Task: estimate the r2SCAN ΔSCF on r2SCAN+rVV10 geometries result for a C atom (in a molecule with no bond to the surface; bonded to N and 3 C) of intact adsorbed tBuNH2 on amorphous SiO2 bearing 4.1 OH groups per square nanometer (coverage 0.69 per nm²) (remark: its lab check passed, but had no case like this; one small patch, and a learned potential made the glass; the surface is metastable, as it has a lower form; at best metastable, as a reacted form is lower).
Answer: binding energy E_b of the carbon 1s level with respect to the vacuum level of the surface without adsorbates (calibrated to one measured line) 291.45 eV